Calculations on an O atom (bonded to 1 In, 1 Ga and 2 Zn at 1.86 to 2.25 Å) in amorphous In-Ga-Zn oxide (In:Ga:Zn = 1:3:2) (defect-free, quenched sample 7) with LAK on r2SCAN geometries (remark: such values missed their lab check; a learned potential made the glass) yield a quadrupole coupling C_Q of ¹⁷O of 3.21 MHz.